Simulation summary

Crystal, Symmetry, System, Functional, Calculated energy band gap [eV], experiment
CoCu8, I4/mmm, "(110) surface, 10.6 Å film", hybrid DFT (HSE06), 0.00, -
NiNb₂S₆, "C2/m, No. 12", -, PBEsol+DMFT, 0.00, -
BaCd, "Pm3̄m, No. 221", -, hybrid DFT (HSE06), 0.00, -
NiNb2S4Se2, C2/m, "sheet, 1 layer", PBEsol+DMFT, 0.00, -
h-boron nitride, "P6₃/mmc, No. 194", -, HSEsol, 5.39, "band gap = 6.4 eV (hexagonal, approximate)"
NbPtSe₂Te₂, -, 2D form, DFT (LDA), 0.00, -
barium iridate, "P6₃mc, No. 186", "(101̄0) facet, 4.9 Å thick film", hybrid DFT (HSE06), 0.00, "bulk BaIrO3 (9R, C2/m): optical gap = 0.15 eV (single crystal, approximate, gap opening below the 180 K magnetic transition)"
Mn₂CrGeN, "I4/mcm, No. 140", "(100) facet, 7.8 Å thick film", hybrid DFT (HSE06), 0.00, -
LaRuNiGa₂, "P4/nmm, No. 129", "(100) facet, 8.7 Å thick film", r2SCAN+rVV10, 0.00, -
ZrSeTe, "Cm, No. 8", "2D form, 2 layers thick", rVV10, 0.00, -
Mg2CuNiGe2, -, "(010) film, about 12 Å thick ({001} on the underlying tetragonal axes), with Zn for the outermost Mg", mBEEF, 0.00, -
gallium nitride, "P6̄m2, No. 187", -, vdW-DF3-opt2, 1.21, "GaN (wurtzite, P63mc): band gap = 3.4 eV (at Γ)"